Simulation summary

* YHfON glass (21.8 at.% Y, 17.9 at.% Hf, 44 at.% O and 16.3 at.% N): r2SCAN (remark: a learned potential made the glass) ε(0) 20.3
* amorphous Hf87Si13 oxynitride with 31% N: r2SCAN (remark: a learned potential made the glass) ε(0) 21.6